Computed values

With r2SCAN+rVV10, we obtain for monoclinic HfO2 of space group P21/c doped with Y at a 3.12% cation-site fraction and F at a 1.56% anion-site fraction (cell and ions relaxed to zero stress, single Hf31YO63F SQS cell) a mean BEC of Y of 3.93 e, a mean BEC of Hf of 5.12 e, a mean BEC of O of -2.56 e and a mean BEC of F of -1.52 e. Calculations on an O atom (neighbours Ga at 1.89 Å (which has 3 O), Ga at 1.89 Å (5 O), Zn at 1.96 Å (4 O); 3.18 Å from the defect) at an O vacancy (charge 0; the missing O was bonded to 2 Ga and 1 Zn; nearest metals Zn at 1.5 Å, Ga at 1.9 Å, Ga at 2.4 Å, Ga at 2.9 Å and Zn at 3.2 Å) in amorphous GaZnO_x (Ga/Zn = 1/2) with r2SCAN with half a core hole (remark: such values missed their lab check; a learned potential made the glass; includes a lasting rearrangement of the glass) yield an O K-edge absorption onset shift relative to the same atom without the defect of -0.80 eV and an E_centroid(with defect) − E_centroid(without defect) for the same atom's O K-edge absorption of 0.00 eV. Calculations on the gas-phase dissociative ionization e⁻ + TeCl(NHtBu) → TeCl⁺ + NHtBu + 2 e⁻ with PBE0-D3(BJ)//ωB97X-D3(BJ) (remark: not checked against measurements) yield a 0 K thermochemical threshold energy of 11.05 eV. With r2SCAN+rVV10//rev-vdW-DF2, we obtain for the reaction MoCp(CO)2(NO)* → Mo(CO)2(NO)* + (Cp)* on Mo(110) precovered with 11.4 O per nm² (in-plane cell area 1.75 nm²) (remark: the same calculation in rev-vdW-DF2 missed its lab check on clean surfaces' barriers; the layer has a lower arrangement that the search missed; the layer rearranges into a higher form than its reference, and a lower one may exist; the clean surface's value is doubtful) a ΔETS relative to the clean surface (gas-phase reference for both) of 3.87 eV. With r²SCAN, we obtain for an In atom (bonded to 5 O; 3.96 Å from the defect) at an O vacancy holding one H (charge +1; as H on metal; the missing O was bonded to 3 In and 1 Ga; nearest metals Ga at 1.9 Å, In at 2.3 Å, In at 2.5 Å, In at 2.8 Å and In at 3.5 Å) in amorphous In-Ga-Zn oxide (In:Ga:Zn = 10:1:1) (remark: not checked against measurements; a learned potential made the glass; without the cell's charged background, about 0.2 eV higher per unit of positive charge; with the core hole its sign may differ) a ΔEB(In 1s, initial state) with respect to the pristine-film In average of 0.31 eV and an initial-state In 1s core-level shift (CLS) from the same atom's binding energy in the pristine structure of -0.04 eV. With r²SCAN, we obtain for Ar_i migration in cubic platinum (Pt) in Fm-3m (equilibrium configuration Ar replacing Pt (host Pt ejected), highest transition state for diffusion in 3D, 4-fold Pt coordination) (remark: run without spin, though r2SCAN would give the crystal moments) a shortest Ar-Pt interatomic distance of 2.21 Å, a distance from Ar to the nearest ideal Pt lattice site of 1.57 Å and an argon hopping distance of 0.72 Å. Calculations on the 12 non-hydroxyl O atoms (those within 4 Å of the defect) at interstitial H (charge +1; as a hydroxyl; nearest metals In at 2.4 Å, In at 2.4 Å, In at 2.7 Å, Ga at 2.7 Å and Ga at 2.9 Å) in amorphous InGaO_x (In/Ga = 2/1) with r²SCAN (remark: not checked against measurements; a learned potential made the glass; without the cell's charged background, about 0.2 eV higher per unit of positive charge) yield a site-averaged initial-state O 1s CLBE shift relative to the same sites without the defect of 0.06 eV. Calculations on ZrO2 in the antipolar orthorhombic phase, space group Pbca (No. 61) (0% biaxial strain relative to the polar phase's (101) plane, lowest-energy orientation for this phase) with r2SCAN+rVV10 yield a mean qB(Zr) of 2.69 e and a mean qB(O) of -1.35 e. Calculations on an In atom (bonded to 6 O; to 5 O without the defect; 3.88 Å from the defect) at an O vacancy (charge 0; the missing O was bonded to 4 In; nearest metals In at 2.0 Å, In at 2.1 Å, In at 2.2 Å, In at 2.6 Å and Ga at 3.5 Å) in amorphous oxide with a metal composition of In:Ga:Zn = 3:1:2 with HSE06 on r2SCAN geometries (remark: such values missed their lab check, which had only other elements; a learned potential made the glass; includes a lasting rearrangement of the glass) yield an indium-115 quadrupolar coupling C_Q of -191 MHz. Calculations on α-Ga2O3 (R-3c) with Cl on 2.08% of the O sites (1.3×10²¹ cm⁻³) (periodic array of neutral dopants, at the undoped r2SCAN lattice, no spin-orbit coupling) with r²SCAN (remark: the same calculation in HSE06 missed its lab check) yield an optical effective mass for E ∥ c (pure host, rigid bands, equal electron count) of 0.454 m_0 and a Drude effective mass transverse to the c axis of the dopant-free host with the same number of electrons in rigid bands of 0.431 m_0. With r2SCAN+rVV10, we obtain for a shorted capacitor of polar (Pca21) Hf0.5Zr0.5O2 (001) between RuAl(110) electrodes (8 cation planes thick, ordered alloy, CsCl-type RuAl strained to fit the film, abrupt single-domain model, polarization counted from cubic fluorite, with 1 O added for each outermost cation at its top interface, polarized away from the top interface, planes counted from the interface that the polarization points away from) (remark: not checked against measurements; an electrode reconstructed) an average cation Bader charge in cation layer 1 of 2.66 e, an average cation Bader charge in cation layer 2 of 2.67 e, an average cation Bader charge in cation layer 3 of 2.67 e, an average cation Bader charge in cation layer 4 of 2.67 e, an average cation Bader charge in cation layer 5 of 2.67 e and an average cation Bader charge in cation layer 6 of 2.67 e. With HSE, we obtain for the Al_Ge-F_O complex in alpha-quartz germanium dioxide in P3121 (charge -1, spin 1/2, about C1 symmetry, nucleus: O with 1 Ge at 1.71 Å and 1 Al at 1.74 Å, 3.23 Å from the atom with the most spin) (remark: this charge is never the stable one) a local p-channel spin population (PAW-sphere projection) of 0.004 electrons. Calculations on Pt migration by the interstitial mechanism in cubic Sc2O3 in Ia-3 (path: the lowest for long-range travel, charge +2) with GGA-PBEsol (remark: a rival form or path lies close; not checked against measurements) yield a lowest eigenvalue of the saddle-point elastic dipole tensor relative to the orientation-averaged ground state (positive for lattice expansion) of -2.2 eV, a middle principal value of the elastic dipole difference between the transition state and the orientational average of the ground state, positive for expansion of 8.2 eV and a largest eigenvalue of ΔPij = Pij(saddle) − ⟨Pij(ground state)⟩ averaged over orientations (positive for lattice expansion) of 14.1 eV. Calculations on gaseous SiH2(NHtBu) (name: (tert-butylamido)dihydridosilicon) with binary-encounter-Bethe (BEB) theory on G0W0 levels//ωB97X-D3(BJ) (remark: not checked against measurements) yield an electron energy at the peak of the ionisation cross section of 70 eV. Calculations on missing O atom near the interface of amorphous La2O3 with amorphous HfO2 (within a-HfO2, 2.2 Å beyond interface 2, first shell of 4 Hf) with HSE (remark: one site in one model; a metastable level; the glass itself may hold the carrier; the defect moves or rebonds away from this site; not converged with the cell's size; a lower structure may be missing; this method missed its lab check; includes rebonding) yield a vertical CTL (+1 → +2) referenced to the VBM of a-La2O3 of 1.86 eV and a ΔQ (+2/+1) of 22.4 amu^½ Å. With r2SCAN + T-matrix, we obtain for Cr_Mg in rock-salt magnesium oxide (uncharged, 4 unpaired e⁻) (remark: not checked against measurements; leaves out scattering by the defect's spin or reorientation) a f_res,min from the phonon scattering phase shifts, sharp or broad resonance of 2.0 THz. Calculations on a free-standing 6-cation-layer (100) slab of body-centred tetragonal P42/mnm AlN (Miller indices referred to a 5.3 × 5.3 × 3.1 Å cell, 2×1 surface cell, 3 H2O adsorbed per 33 Å² cell on each surface) with r2SCAN+rVV10 (remark: not checked against measurements) yield an energy relative to bulk wurtzite (P63mc) and isolated H2O at 0 K of -246.1 meV per cation and an energy of the parent crystal relative to bulk wurtzite (P63mc) of 71.5 meV per cation. With r2SCAN+rVV10, we obtain for the band of the rock of CH2 bonded to two C (mixed with the rock of CH3 bonded to C; one mode per cell) at the reacting site before the step O-Ru(EtCp)* + N2H4 → O-Ru(NHNH2)* + EtCpH (earlier: Ru(EtCp)(dmpd) binds at O-H and loses dmpd as Hdmpd; dmpd = 2,4-dimethylpentadienyl) on OH-terminated α-cristobalite SiO2(101) with 4.9 single Si-OH groups per nm² (in-plane cell area of 1.6 nm²) (remark: such values missed their lab check in r2SCAN+rVV10) a harmonic frequency of 789 cm-1 and an ω_harm (D in place of H) of 603 cm-1. Calculations on the Ti→P substitution at the coincident-site-lattice interface of C54 TiSi2(001) and Ru(0001) (interfacial solute concentration 1 atom per 0.79 nm², surface meshes matched 1:3, azimuthal rotation 29.9°, epitaxial strains in Ru of 2% and 1.4%, Miller indices for a < b < c) with RPBE (remark: not checked against measurements; an idealized interface, with no sites tried inside the Ru) yield an energy of the solute at its most stable segregation site minus that on a substitutional site in bulk TiSi2 of -1.85 eV. With r2SCAN+rVV10, we obtain for an isolated Y adatom on Au(100) (remark: the adatom is metastable, as it's lower once it enters or rearranges the surface) a shortest distance to an Au atom at the most stable adsorption site of 2.75 Å, a had at the global-minimum site (zero at the clean surface's outermost atom) of 1.65 Å, a Bader charge in the most favourable adsorption site of 1.76 e and a magnitude of the Hirshfeld atomic spin population N↑ − N↓ of the adatom at the minimum-energy site of 0.00 μB. With r2SCAN+rVV10 on rev-vdW-DF2 geometries, we obtain for an ordered monolayer of the thiol C11H24S (R-SH → RS* + ½ H2, R = undecyl) on bare NiAl(110) surface (packing density 3.46 molecules/nm², 2 per supercell) (remark: not checked against measurements) an energy of reaction per attached molecule starting from the unfunctionalised substrate and the gas (negative if downhill) of -2.12 eV and a bare-substrate work function of 4.86 eV. Calculations on Zn/W co-doped tetragonal ZrO2 (P42/nmc) with 6.25% Zn and 6.25% W on the cation sites (cell and ions relaxed to zero stress, single Zr28Zn2W2O64 SQS cell) with HSE06 on r2SCAN+rVV10 geometries (remark: not checked against measurements) yield a calculated bandgap (counting any defect levels) of 4.32 eV. With transition-state theory on RPBE with r2SCAN+rVV10's prefactor, we obtain for a single Ir adatom at an A step (with a square microfacet) of Os(0001) (remark: the same calculation in r2SCAN+rVV10 missed its lab check on barriers) a per-path rate constant for interlayer hopping down the step at 25 °C of 110 s⁻¹, a per-path rate constant for interlayer hopping down the step at 100 °C of 13000 s⁻¹, a per-path rate constant for interlayer hopping down the step at 250 °C of 3.1e+06 s⁻¹ and a per-path rate constant for interlayer hopping down the step at 400 °C of 6.4e+07 s⁻¹. Calculations on an O atom (bonded to 2 Ga and 1 Zn; 3.99 Å from the defect) at interstitial H (charge +1; as a hydroxyl; nearest metals Ga at 2.3 Å, Zn at 2.6 Å, Zn at 2.6 Å, Ga at 3.0 Å and Zn at 3.3 Å) in amorphous GaZnO_x (Ga/Zn = 2/1) with r²SCAN (remark: such values missed their lab check; a learned potential made the glass) yield a nuclear quadrupole coupling constant C_Q of ¹⁷O of 2.56 MHz and a quadrupole asymmetry parameter η of 0.89.